DFT results

At the r2SCAN+rVV10 level, ZrSbAs [Pnma] shows an energy of formation of -0.7 eV per atom. At the r2SCAN+U+rVV10 level, MnSnVO6 [P2_12_12, #18] shows a calculated band gap of 0.0 eV. At the DFT-r2SCAN level, the (02-21) surface of Be3B14 [R3m] shows a surface energy of 1.7 J/m². According to DFT-r2SCAN, FeIr [R-3m, #166] has a net moment of 0.0 μB per atom.